Calculations on the reaction Ir(CH2CHCHCH2)(Cp)* → Ir(CH2CHCCH2)(Cp)* + H* on Ir(111) precovered with 5.6 NH per nm² (1.61 nm² cell) with harmonic transition-state theory on r2SCAN+rVV10//rev-vdW-DF2 (remark: the same calculation in rev-vdW-DF2 missed its lab check on clean surfaces' barriers; the layer has a lower arrangement that the search missed; counts from the reactant's rearranged layer; the top may be too high, as its layer is in a higher form than the reactant's; the search may have missed a lower arrangement of the layer; any barrier to entering the layer is left out; may be too fast, as any rise to the separated fragments isn't counted) yield a log10(reaction probability per collision from the gas) at 300 °C, site blocking by the layer ignored of -3.3.
With harmonic transition-state theory on RPBE//rev-vdW-DF2, we obtain for the dissociation of adsorbed MoO2Br2 into adsorbed MoO2Br and Br on NH-precovered Mo(321) (12.6 NH per nm²) (in-plane cell area 1.11 nm²) (remark: may be too fast, as any rise to the separated fragments isn't counted) a log10(reaction probability per collision from the gas) at 300 °C, site blocking by the layer ignored of 0.0.
With harmonic transition-state theory on RPBE//rev-vdW-DF2, we obtain for (CH3)2NNH2(ads) → CH3N(CH2)NH2(ads) + H(ads) on Ru(0001) at an O precoverage of 9.8 nm⁻² (in-plane cell area 1.02 nm²) (remark: any barrier to entering the layer is left out; may be too fast, as any rise to the separated fragments isn't counted) a log10(reaction probability per collision from the gas) at 300 °C, site blocking by the layer ignored of -10.1.
Calculations on the reaction Rh(Me-amd)(CO)2* → Rh(Me-amd)(CO)* + CO* on Rh(111) precovered with 5.1 C2H5 per nm² (1.57 nm² cell, Me-amd: N,N'-dimethylacetamidinate) with harmonic transition-state theory on optB88-vdW//rev-vdW-DF2 (remark: the same calculation in rev-vdW-DF2 missed its lab check on clean surfaces' barriers; any barrier to entering the layer is left out; may be too fast, as any rise to the separated fragments isn't counted) yield a log10(reaction probability per collision from the gas) at 300 °C, site blocking by the layer ignored of 0.0.
Calculations on the reaction Co(tmeda)Cl2* → Co(CH3N(CH3)CH2CHN(CH3)CH3)Cl2* + H* on Si-terminated CoSi2(111) precovered with 8.1 H per nm² (1.49 nm² cell, tmeda: tetramethylethylenediamine) with harmonic transition-state theory on RPBE//rev-vdW-DF2 (remark: the layer has a lower arrangement that the search missed; the barrier may be too low, as DFT didn't follow the whole path; may be too fast, as any rise to the separated fragments isn't counted) yield a log10(reaction probability per collision from the gas) at 300 °C, site blocking by the layer ignored of -15.8.
With harmonic transition-state theory on r2SCAN+rVV10//rev-vdW-DF2, we obtain for the elementary step SiH3CH3* → CH3* + SiH3* over the Si termination of TaSi2(10-12) in the presence of preadsorbed tantalum (17.7 atoms/nm²) (in-plane cell area 1.53 nm²) (remark: the same calculation in rev-vdW-DF2 missed its lab check on clean surfaces' barriers; the layer has a lower arrangement that the search missed; the barrier may be too high, as the path starts above the reactants' lowest state) a log10 of the reactive sticking coefficient at 300 °C of 0.0.
With harmonic transition-state theory on RPBE//rev-vdW-DF2, we obtain for the reaction Ni(iPr-amd)2* → Ni(iPr-amd)* + iPr-amd* on Al/Ni-terminated NiAl(110) precovered with 3.0 C2H5 per nm² (1.64 nm² cell, iPr-amd: N,N'-diisopropylacetamidinate) (remark: the surface itself rearranges; any barrier to entering the layer is left out; DFT didn't follow the whole path; may be too fast, as any rise to the separated fragments isn't counted) a log10(reaction probability per collision from the gas) at 300 °C, site blocking by the layer ignored of -38.2.
With harmonic transition-state theory on RPBE//rev-vdW-DF2, we obtain for the reaction Si3H8* → SiH3SiH2* + SiH3* on Ni-terminated δ-Ni2Si(100) (axes b < a < c) precovered with 5.7 CO per nm² (in-plane cell area 1.05 nm²) (remark: the barrier may be too high, as the path starts above the reactants' lowest state) a log10(reaction probability per collision from the gas) at 300 °C, site blocking by the layer ignored of -17.3.
With harmonic transition-state theory on RPBE//rev-vdW-DF2, we obtain for the reaction Si2Cl6* → SiCl2SiCl3* + Cl* on Si-terminated PtSi(011) (axes b < a < c) precovered with 5.7 Cl per nm² (in-plane cell area 1.58 nm²) (remark: the surface itself rearranges; DFT didn't follow the whole path; may be too fast, as any rise to the separated fragments isn't counted) a log10(reaction probability per collision from the gas) at 300 °C, site blocking by the layer ignored of -37.8.
With harmonic transition-state theory on optB88-vdW//rev-vdW-DF2, we obtain for the reaction Ti(CH3)2Cp2* → Ti(cyclo[CCHCHCHCH])(CH3)2(Cp)* + H* on Si-terminated C54-TiSi2(111) precovered with 13.2 H per nm² (in-plane cell area 1.82 nm²) (remark: the same calculation in rev-vdW-DF2 missed its lab check on clean surfaces' barriers; the layer has a lower arrangement that the search missed; the surface itself rearranges; counts from the reactant's rearranged layer; the top may be too high, as its layer is in a higher form than the reactant's; the search may have missed a lower arrangement of the layer; may include a further rebuilding of the surface; may be too fast, as any rise to the separated fragments isn't counted) a log10(reaction probability per collision from the gas) at 300 °C, site blocking by the layer ignored of -12.1.
With harmonic transition-state theory on r2SCAN+rVV10//rev-vdW-DF2, we obtain for the reaction Al(C2H5)3* → Al(C2H5)2* + C2H5* on Al-terminated RuAl(100) precovered with 7.4 CO per nm² (1.07 nm² cell) (remark: the same calculation in rev-vdW-DF2 missed its lab check on clean surfaces' barriers; the barrier may be too high, as the path starts above the reactants' lowest state; the surface itself rearranges; the layer rearranges into a higher form than its reference, and a lower one may exist; any barrier to entering the layer is left out; an earlier saddle may be higher; may be too fast, as any rise to the separated fragments isn't counted) a log10(reaction probability per collision from the gas) at 300 °C, site blocking by the layer ignored of -0.5.
Calculations on the decomposition of HF* to F* and H* on the (110) surface of Al3Ti, Al-terminated and precovered with 15.0 F per nm² (in-plane cell area 1.4 nm²) with harmonic transition-state theory on r2SCAN+rVV10//rev-vdW-DF2 (remark: the same calculation in rev-vdW-DF2 missed its lab check on clean surfaces' barriers; the layer has a lower arrangement that the search missed; the barrier may be too high, as the path starts above the reactants' lowest state; the surface itself rearranges; counts from the reactant's rearranged layer; the top may be too high, as its layer is in a higher form than the reactant's; may include a further rebuilding of the surface; a lower path, on which other bonds change too, may exist; the saddle is mainly another motion than the bond's breaking) yield a log10(reaction probability per collision from the gas) at 300 °C, site blocking by the layer ignored of -15.8.
Calculations on the reaction NiCp(NO)* → Ni(cyclo[CCHCHCHCH])(NO)* + H* on Ni/Si-terminated NiSi(111) precovered with 4.3 I per nm² (in-plane cell area 1.16 nm²) with harmonic transition-state theory on r2SCAN+rVV10//rev-vdW-DF2 (remark: the same calculation in rev-vdW-DF2 missed its lab check on clean surfaces' barriers; the barrier may be too high, as the path starts above the reactants' lowest state; the layer rearranges into a higher form than its reference, and a lower one may exist; may be too fast, as any rise to the separated fragments isn't counted) yield a log10(reaction probability per collision from the gas) at 300 °C, site blocking by the layer ignored of -2.1.
Calculations on Cl loss from adsorbed SiH2Cl2 to give SiH2Cl* and Cl* on the Co/Si termination of CoSi(100) after preadsorption of 3.4 CH2CHCH2/nm² (in-plane cell area 1.17 nm²) with harmonic transition-state theory on RPBE//rev-vdW-DF2 (remark: the saddle has no imaginary mode on a rigid slab; the layer rearranges into a higher form than its reference, and a lower one may exist) yield a log10(reaction probability per collision from the gas) at 300 °C, site blocking by the layer ignored of -14.4.
Calculations on the reaction HF* → F* + H* on Si-terminated Mo3Si(110) precovered with 17.7 F per nm² (1.35 nm² cell) with harmonic transition-state theory on rev-vdW-DF2 (remark: this method missed its lab check on clean surfaces' barriers; the barrier may be too high, as the path starts above the reactants' lowest state; the surface itself rearranges; the layer rearranges into a higher form than its reference, and a lower one may exist) yield a log10(reaction probability per collision from the gas) at 300 °C, site blocking by the layer ignored of -18.4.
Calculations on NbF5* → NbF4* + F* on the Si-terminated NbSi2(10-12) surface with 6.5 CH3/nm² preadsorbed (in-plane cell area 1.53 nm²) with harmonic transition-state theory on RPBE//rev-vdW-DF2 (remark: the surface itself rearranges; the layer rearranges into a higher form than its reference, and a lower one may exist; may include a further rebuilding of the surface; only an estimate, as no saddle converged; may be too fast, as any rise to the separated fragments isn't counted) yield a log10(reaction probability per collision from the gas) at 300 °C, site blocking by the layer ignored of -27.8.
Calculations on the reaction Cu(hfac)(vtms)* → Cu(vtms)* + hfac* on Al-terminated θ-CuAl2(001) precovered with 13.7 H per nm² (1.83 nm² cell, hfac: hexafluoroacetylacetonate, vtms: vinyltrimethylsilane, SiC5H12) with harmonic transition-state theory on optB88-vdW//rev-vdW-DF2 (remark: the same calculation in rev-vdW-DF2 missed its lab check on clean surfaces' barriers; the surface itself rearranges; the layer rearranges into a higher form than its reference, and a lower one may exist; may include a further rebuilding of the surface; may be too fast, as any rise to the separated fragments isn't counted) yield a log10(reaction probability per collision from the gas) at 300 °C, site blocking by the layer ignored of 0.0.
With harmonic transition-state theory on r2SCAN+rVV10//rev-vdW-DF2, we obtain for Al(C2H5)3* → Al(C2H5)2* + C2H5* on Al3Ta(110) with Al termination and a N(CH3)2 precoverage of 2.9 per nm² (in-plane cell area 1.4 nm²) (remark: the same calculation in rev-vdW-DF2 missed its lab check on clean surfaces' barriers; the layer rearranges into a higher form than its reference, and a lower one may exist; any barrier to entering the layer is left out; may be too fast, as any rise to the separated fragments isn't counted) a log10(reaction probability per collision from the gas) at 300 °C, site blocking by the layer ignored of -2.0.
With harmonic transition-state theory on RPBE//rev-vdW-DF2, we obtain for SiFI3(ads) → SiI3(ads) + F(ads) on HfSi(210) (Si termination, b < c < a setting) (remark: it probably has a faster way to split) a log10 of the reactive sticking coefficient at 300 °C of -4.3.